DFT results

When NbOI2 (C2/m) is calculated with SCAN+rVV10 (remark: doubtful), the harmonic mean of the directional hole effective masses is 1.678 m0.
We ran r2SCAN+D3(BJ) on C2H6Cl5TaTe (Cmc21) (at 1 GPa) and found that its harmonic mean of the directional hole effective masses is 1.532 m0.
We ran r2SCAN+rVV10 on Lu2 Mg1 O6 Si1 (R-3, no. 148) (remark: doubtful) and found that its harmonic mean of the directional hole effective masses is 0.994 m0.
We ran DFT-r2SCAN on Al1 Nb1 O6 Sr2 (Fm-3m, no. 225) (+2.25% biaxial strain in the (111) plane) (remark: doubtful: the result may have an error that comes from the set-up or the analysis) and found that its harmonic mean of the directional hole effective masses is 1.259 m0.
When Pb1 S4 Sr3 (P4/mmm, no. 123) is calculated with DFT-r2SCAN, the harmonic mean of the directional hole effective masses is 0.257 m0, the VRH shear modulus G is 33.24 GPa, the Young's modulus (Voigt–Reuss–Hill average) is 82.69 GPa, the elastic tensor component C11 is 97.46 GPa and the elastic tensor component C12 is 45.28 GPa.
We ran PBEsol+U on Ag1 O8 S2 Sc1 (C2/m, no. 12) (remark: doubtful) and found that its harmonic mean of the directional hole effective masses is 2.562 m0.
We ran optB88-vdW on C10H8Cl2CuI2N2 (P-1, no. 2) and found that its harmonic mean of the directional hole effective masses is 2.124 m0 and its max. atomic spin moment ms is 0.475 μB.
We ran HSE06+D3 on C6HCl2N3O6 (C2) (at 1.5 GPa) (remark: doubtful) and found that its harmonic mean of the directional hole effective masses is 5.853 m0.
We ran DFT-PBEsol on Al2 As3 In1 (Imm2, no. 44) (-1% uniaxial strain along [001]) and found that its harmonic mean of the directional hole effective masses is 0.184 m0, its energy relative to the unstrained structure is 0.476 meV/atom and its uniaxial stress (+ tensile, − compressive) is -0.608 GPa.
We ran r2SCAN+rVV10 on I6 Pb5 Se2 (C2/m, no. 12) (on the lattice of Pb5S2I6) (remark: doubtful) and found that its harmonic mean of the directional hole effective masses is 0.660 m0.
When C14H18Br2At2N2 (P-1, no. 2) (at 1.5 GPa) is calculated with DFT-PBEsol (remark: doubtful), the harmonic mean of the directional hole effective masses is 1.660 m0.
When Ca2 O4 Pb1 (I4/mmm, no. 139) is calculated with DFT-PBEsol, the harmonic mean of the directional hole effective masses is 1.304 m0.
When 1T-PtS2 (+4.5% shear strain between [11-20] and [0001]) is calculated with optB88-vdW (remark: doubtful), the harmonic mean of the directional hole effective masses is 0.461 m0.
We ran TASK on C1 I1 Sb1 (Pmmn, no. 59) and found that its harmonic mean of the directional hole effective masses is 1.412 m0.
When Li1 Na2 Sb1 Te4 (I-4, no. 82) is calculated with DFT-r2SCAN (remark: doubtful: it relaxed to a cell whose proportions differ from the given one's by over 8%), the harmonic mean of the directional hole effective masses is 1.331 m0.
We ran DFT-PBEsol on Pb2 S1 Se3 Zn2 (P3m1, no. 156) and found that its harmonic mean of the directional hole effective masses is 0.450 m0.
We ran r2SCAN+D3(BJ)-ATM on Li10 O9 Zn4 (P42/nmc, no. 137) (+1.5% biaxial strain in the (001) plane) and found that its harmonic mean of the directional hole effective masses is 1.810 m0, its energy relative to the unstrained structure is 2.567 meV/atom and its mean biaxial stress (tension positive) is 2.907 GPa.
When C19H14F6N2 (P-1) is calculated with MGGAC (remark: doubtful), the harmonic mean of the directional hole effective masses is 6.153 m0.
When C1 Cl2 La2 (P-3m1, no. 164) is calculated with rVV10, the harmonic mean of the directional hole effective masses is 2.071 m0, the VRH shear modulus G is 18.65 GPa, the Young's modulus (Voigt–Reuss–Hill average) is 47.87 GPa, the elastic tensor component C11 is 91.87 GPa and the elastic tensor component C12 is 37.52 GPa.
We ran r2SCAN+rVV10 on Mo1 O4 Zn1 (C2/c, no. 15) and found that its harmonic mean of the directional hole effective masses is 1.431 m0.
When Tl2SnF2Cl4 (C2/m) is calculated with rev-vdW-DF2, the harmonic mean of the directional hole effective masses is 0.793 m0.
We ran DFT (LDA) on CO2 (Pbcn) (at 4.5 GPa) and found that its harmonic mean of the directional hole effective masses is 1.966 m0.
We ran r2SCAN+D3(BJ) on C20H16 (P-1, no. 2) (remark: doubtful: the cell isn't fully relaxed) and found that its harmonic mean of the directional hole effective masses is 2.975 m0.
We ran PBEsol+D3 on CdN4H8Cl2 (C2/m) (remark: doubtful) and found that its harmonic mean of the directional hole effective masses is 2.005 m0.
We ran HLE17 on Yb2CN2Cl2 (C2/m) (remark: 4f levels left out) and found that its harmonic mean of the directional hole effective masses is 1.787 m0.
When InSiGe2C3N (Pm) (on the lattice of GaSiGe2C3N) is calculated with r2SCAN+D3(BJ)-ATM, the harmonic mean of the directional hole effective masses is 0.580 m0.
When Mo4 Se1 Te7 (P3m1, no. 156) (-3.6% biaxial strain in the (0001) plane, other dimensions held) is calculated with r2SCAN+rVV10 (remark: doubtful: two programs disagree under rev-vdW-DF2), the harmonic mean of the directional hole effective masses is 0.957 m0.
We ran rVV10 on C3 Cl3 N3 (C2/c, no. 15) (at 4 GPa) and found that its harmonic mean of the directional hole effective masses is 1.343 m0.
We ran DFT (LDA) on Rb3NbSe3Te (Cmc21) (Cm order with 40% unlike pairs) and found that its harmonic mean of the directional hole effective masses is 1.239 m0.
We ran DFT-r2SCAN on Cs1 F6 Hg1 Sc1 (P312, no. 149) (remark: doubtful: two programs disagree under PBEsol) and found that its harmonic mean of the directional hole effective masses is 6.333 m0.
We ran SCAN on Al1 In1 N2 (P3m1, no. 156) and found that its harmonic mean of the directional hole effective masses is 0.492 m0.
When As1 S1 (C2/c, no. 15) (at 3 GPa) is calculated with rev-vdW-DF2, the harmonic mean of the directional hole effective masses is 0.589 m0.